Computed values

MgNi₂O₄ (space group Imma), transition: Néel | r2SCAN+U fit to orders, Monte Carlo | Néel temperature from energy mapping: 293 K
Pt₃VO₈ (space group P2/m), transition: Néel | r2SCAN fit to orders, Monte Carlo | Néel temperature from energy mapping: 27 K
Tl₂NiMnCl₆ (space group P4/mmm), transition: Néel | PBE+U fit to orders, Monte Carlo | Néel temperature from energy mapping: 142 K
BaCuFeS₃ (space group Ama2), transition: Néel | r2SCAN fit to orders, Monte Carlo | Néel temperature from energy mapping: 437 K